Computed values

Calculations on an O atom (bonded to 3 W of the surface) of reacted SOCl2 (split into S (on W), O (on W) and 2 × Cl (on W)) on pristine W(110) (coverage 0.88 × 10¹⁴ cm⁻²) with r²SCAN on r²SCAN+rVV10 geometries (remark: other products may be lower) yield a Bader charge of O (ground state) of -1.15 e, a Bader charge of O (with the core hole, counting its charge) of -0.78 e and an adsorbate's gain of Bader electrons with the core hole (which overstates the charge transfer) of 0.65. Calculations on the band of the Si-O stretch of O bonded to Si and two Y (one mode per cell) at the reacting site after the step O-H* + SiMe3(NMe2) → O-SiMe3* + HNMe2 on hydroxylated bixbyite Y2O3(111) slab carrying 3.1 bridge-bonded OH per nm² (cell area 1.9 nm²) with rev-vdW-DF2 (remark: such values missed their lab check in r2SCAN+rVV10; the product may have lower forms) yield a harmonic wavenumber of 916 cm-1. Calculations on the calcium-gallium pair (Ca_Al–Ga_Al) in AlN (charge 0, spin 1/2, about C1 symmetry, nucleus: Al with 4 N at 1.86 to 1.90 Å, 1.9 Å from the atom with the most spin) with hybrid DFT (HSE06) (remark: the isotropic part lacks core polarization) yield an isotropic ²⁷Al hyperfine coupling a of -27.5 MHz and an axial ²⁷Al hyperfine coupling b (A∥ = a + 2b) of 0.84 MHz. Calculations on the reaction W(CH3)6* → W(CH2)(CH3)5* + H* on Si-terminated tetragonal WSi2(112) precovered with 7.2 H per nm² (1.24 nm² cell) with r²SCAN+rVV10//rev-vdW-DF2 (remark: the same calculation in rev-vdW-DF2 missed its lab check on clean surfaces' barriers; only an estimate, as no saddle converged; the clean surface's value is doubtful) yield an energy of the transition state less that on the clean surface, both relative to the gas of 0.03 eV.